Simulation summary

At the HSE06 level, La2Zr2O5S2 [I4/mmm] (wavelength: 589) shows a 589 nm refractive index calculated with the HSE06 hybrid functional of 2.20 and a HSE06 birefringence at 589 nm of 0.010.
At the HSE06 level, monoclinic Bi₆O₁₆P₂Ti [C2, No. 5] (wavelength: 589) shows a 589 nm refractive index calculated with the HSE06 hybrid functional of 2.16 and a HSE06 birefringence at 589 nm of 0.063.
According to HSE06, tetragonal ordered Mg₀.₂₅Zn₀.₇₅Se [I-42m, No. 121] (wavelength: 589) has a 589 nm refractive index calculated with the HSE06 hybrid functional of 2.44 and a HSE06 birefringence at 589 nm of 0.000.
At the HSE06 level, monoclinic Br₄CsSTa [C2, No. 5] (wavelength: 589) shows a 589 nm refractive index calculated with the HSE06 hybrid functional of 2.06 and a HSE06 birefringence at 589 nm of 0.086.